According to DFT-LDA, Ba2 S2 Te2 Zr1 (I4/mmm) (remark: doubtful: it includes the strain energy of another functional's geometry) has a heat of formation of -1.81 eV atom⁻¹. According to DFT (PBEsol), TiNbCo6 (P4/mmm) has an average volume per atom of 11.5 A^3/atom.